DFT results

r2SCAN run on URuAl [P-62m] finished: real part of the dielectric constant at a wavelength of 633 nm = 4.9, imaginary part of the dielectric function at 633 nm = 27
r2SCAN run on FePd3 [R-3m] finished: real part of the dielectric constant at a wavelength of 633 nm = -9.6, imaginary part of the dielectric function at 633 nm = 22
r2SCAN run on Sr2MgRh4Ge3 [P-4m2] finished: real part of the dielectric constant at a wavelength of 633 nm = -3.5, imaginary part of the dielectric function at 633 nm = 18
r2SCAN run on LaScCu3 [Cmcm] finished: real part of the dielectric constant at a wavelength of 633 nm = -11, imaginary part of the dielectric function at 633 nm = 9.9
r2SCAN run on Ca2Al5 [C2/m] finished: real part of the dielectric constant at a wavelength of 633 nm = -2.9, imaginary part of the dielectric function at 633 nm = 30
r2SCAN run on Zr3Cu4Zn4 [Immm] finished: real part of the dielectric constant at a wavelength of 633 nm = -9.4, imaginary part of the dielectric function at 633 nm = 20
r2SCAN run on Ca4YS5 [I4/mmm] finished: real part of the dielectric constant at a wavelength of 633 nm = 2.4, imaginary part of the dielectric function at 633 nm = 0.42
r2SCAN run on GdAu2In [Fm-3m] finished: real part of the dielectric constant at a wavelength of 633 nm = -10, imaginary part of the dielectric function at 633 nm = 12
r²SCAN+rVV10 run on Y8IrGe3Te4 [R-3m] finished: real part of the dielectric constant at a wavelength of 633 nm = 6.7, imaginary part of the dielectric function at 633 nm = 10
r2SCAN run on Sc3ZrO6 [P21/m] finished: real part of the dielectric constant at a wavelength of 633 nm = 2.6, imaginary part of the dielectric function at 633 nm = 4.2
r2SCAN run on La3RhIr [C2/m] finished: real part of the dielectric constant at a wavelength of 633 nm = 3.5, imaginary part of the dielectric function at 633 nm = 15
r2SCAN run on NbNi4Zn [F-43m] finished: real part of the dielectric constant at a wavelength of 633 nm = -1.9, imaginary part of the dielectric function at 633 nm = 19
r2SCAN run on La2Mg4PdAg [Amm2] finished: real part of the dielectric constant at a wavelength of 633 nm = -11, imaginary part of the dielectric function at 633 nm = 21
r2SCAN run on Ti3C2Sb [P6_3/mmc] finished: real part of the dielectric constant at a wavelength of 633 nm = -4.6, imaginary part of the dielectric function at 633 nm = 14
r2SCAN run on CoPdRhS4 [Imma] finished: real part of the dielectric constant at a wavelength of 633 nm = 7.4, imaginary part of the dielectric function at 633 nm = 15
r2SCAN run on Nb2Cr3Mn [R-3m] finished: real part of the dielectric constant at a wavelength of 633 nm = 5.4, imaginary part of the dielectric function at 633 nm = 37
r2SCAN run on Au2In3Sn [R3m] finished: real part of the dielectric constant at a wavelength of 633 nm = -19, imaginary part of the dielectric function at 633 nm = 39
r2SCAN run on Cu2Mo3Se4 [P-1] finished: real part of the dielectric constant at a wavelength of 633 nm = 19, imaginary part of the dielectric function at 633 nm = 6.7
r2SCAN run on PdAu8Al6 [R-3] finished: real part of the dielectric constant at a wavelength of 633 nm = -14, imaginary part of the dielectric function at 633 nm = 27
r2SCAN run on CaZr2N3 [Immm] finished: real part of the dielectric constant at a wavelength of 633 nm = 3.5, imaginary part of the dielectric function at 633 nm = 3.7
r2SCAN run on V2Rh3Ir3 [Pm] finished: real part of the dielectric constant at a wavelength of 633 nm = 9.9, imaginary part of the dielectric function at 633 nm = 61
r2SCAN run on Ba2RhZn [P21/m] finished: real part of the dielectric constant at a wavelength of 633 nm = 1.4, imaginary part of the dielectric function at 633 nm = 14
r2SCAN run on CrRh8 [I4/mmm] finished: real part of the dielectric constant at a wavelength of 633 nm = -30, imaginary part of the dielectric function at 633 nm = 33
r2SCAN run on BaLaPt2 [P4/mmm] finished: real part of the dielectric constant at a wavelength of 633 nm = 8.2, imaginary part of the dielectric function at 633 nm = 21
r2SCAN run on Ni2AuZn8 [C2/m] finished: real part of the dielectric constant at a wavelength of 633 nm = -8.7, imaginary part of the dielectric function at 633 nm = 24
r2SCAN run on TaPd4Pt4 [I4/mmm] finished: real part of the dielectric constant at a wavelength of 633 nm = -3.7, imaginary part of the dielectric function at 633 nm = 27
r2SCAN run on Sr2AgAl7 [P-4m2] finished: real part of the dielectric constant at a wavelength of 633 nm = 2.9, imaginary part of the dielectric function at 633 nm = 29
r2SCAN run on Ir7Pt [Fm-3m] finished: real part of the dielectric constant at a wavelength of 633 nm = -24, imaginary part of the dielectric function at 633 nm = 34
r2SCAN run on PtAgAu2 [P4/mmm] finished: real part of the dielectric constant at a wavelength of 633 nm = -9.0, imaginary part of the dielectric function at 633 nm = 16
r2SCAN run on Hf2RuAl3 [R-3m] finished: real part of the dielectric constant at a wavelength of 633 nm = -3.8, imaginary part of the dielectric function at 633 nm = 19
r2SCAN run on YIr3B4 [P6_3/m] finished: real part of the dielectric constant at a wavelength of 633 nm = 21, imaginary part of the dielectric function at 633 nm = 18
r2SCAN run on BaCaAuSi3 [Fmmm] finished: real part of the dielectric constant at a wavelength of 633 nm = 12, imaginary part of the dielectric function at 633 nm = 14